| Crystal | Space group | Method | L* (CIELAB colour) | a* | CIELAB yellow-blue coordinate b* | C*_ab |
|---|---|---|---|---|---|---|
| Zr6IrC4 | Cmcm | DFT (r2SCAN) | 72 | 2 | 1 | 2 |
| Ag8Zn | I4/mmm | DFT (r2SCAN) | 98 | -1 | 4 | 4 |
| ScAlSi | Pnma | DFT (r2SCAN) | 77 | 1 | 0.00 | 1 |
| Sr2Zn3Ga4Al | P-4m2 | DFT (r2SCAN) | 79 | -1 | 1 | 2 |
| CoNiAs | Pnma | DFT (r2SCAN) | 79 | -2 | 8 | 8 |
| La2Ir3CuGa4 | P-4m2 | DFT (r2SCAN) | 79 | -3 | 1 | 4 |
| MgPtZn | P-6m2 | DFT (r2SCAN) | 86 | -3 | 4 | 5 |
| Ta2VW5 | I4/mmm | DFT (r2SCAN) | 79 | 2 | 1 | 2 |
| Sc3NiRu2 | Cmmm | DFT (r2SCAN) | 71 | -1 | 4 | 4 |
| Sr3Pt2Bi3 | Cmcm | r2SCAN+rVV10 | 70 | 3 | -2 | 3 |
| LiNbPt6 | P4/mmm | DFT (r2SCAN) | 83 | -2 | -3 | 3 |
| NiPS | P21/c | DFT (r2SCAN) | 74 | 1 | 2 | 3 |
| Pt5CdAs | P4/mmm | DFT (r2SCAN) | 85 | -2 | 4 | 4 |
| YNiRuGa2 | I-4m2 | DFT (r2SCAN) | 78 | -1 | 11 | 11 |
| Mg3InN | Pm-3m | DFT (r2SCAN) | 81 | 7 | 20 | 21 |
| Cu8Au4Ge | Pmm2 | DFT (r2SCAN) | 86 | 1 | 7 | 7 |
| CaZr4S8 | R-3m | DFT (r2SCAN) | 57 | -5 | -13 | 14 |
| Nb3As2 | P4/m | DFT (r2SCAN) | 77 | 0.00 | 4 | 4 |
| HfCu6Al6 | Immm | DFT (r2SCAN) | 80 | 1 | 2 | 2 |
| Mo | Im-3m | DFT (r2SCAN) | 82 | -1 | 0.00 | 1 |
| Ni2PdZn3 | P4/mmm | DFT (r2SCAN) | 79 | 1 | 10 | 10 |
| LaAl5 | P6/mmm | DFT (r2SCAN) | 86 | -1 | 0.00 | 1 |
| Sc2Zn2In | P4/mbm | DFT (r2SCAN) | 78 | 0.00 | 8 | 8 |
| Nb6Mo5Rh | Immm | DFT (r2SCAN) | 83 | 3 | 5 | 6 |